ordered Ga₀.₅Al₀.₅Sb (space group P4̄m2); r²SCAN+rVV10; theoretical band gap: 0.74 eV
Pb2GaF7 (space group P-1); r2SCAN; theoretical band gap: 5.39 eV